crystal; case; theory; remark; relative energy of the final state (zero: separated neutral dangling bond and NH3 gas molecule) [eV]
a Si dangling bond (backed by three Si) near the interface of Al2O3 on Si(001); 0.5 Å into the Si from interface 2, the lower (001) face of Si against Al2O3, total charge 0, reaction: Si• + NH3 → Si-NH2 + H; HISS; "one path at one site in one model; the bonds that change differ from those named; the end is hardly a minimum; the products have a lower arrangement; not checked against measurements"; 0.83